DFT results

BaGeS2 (Pm, monoclinic) by r2SCAN meta-GGA → average nearest-neighbor distance at the 3-coordinate Ge site 2.438 Å
TiGaAl (P4/nmm, tetragonal) by DFT (PBEsol) → E_f -0.36 eV atom⁻¹